{"compound": "alpha-gallium nitride", "system": "v_{Ga}, charge 0, spin 3/2, about C3v symmetry, nucleus: Ga with 4 N at 1.92 to 1.96 Å, 1.92 Å from the atom with the most spin, mean of 6 alike", "method": "PBEsol on HSE06 geometries", "quadrupole coupling eQVzz/h of ⁶⁹Ga [MHz]": 8.87, "net spin on the atom (in its Voronoi cell) [electrons]": 0.000}
{"compound": "monoclinic gallium oxide", "system": "O_{i}, charge -1, spin 1/2, about Ci symmetry, nucleus: Ga with 5 O at 1.86 to 2.00 Å, 2.0 Å from the atom with the most spin, mean of 2 alike", "method": "HSE06 hybrid DFT", "remark": "this charge is never the stable one", "quadrupole coupling eQVzz/h of ⁶⁹Ga [MHz]": -18.4, "field-gradient asymmetry η": 0.71, "net spin on the atom (in its Voronoi cell) [electrons]": -0.009, "net s spin on the atom (in its PAW sphere) [electrons]": -0.005, "net p spin on the atom (in its PAW sphere) [electrons]": -0.007}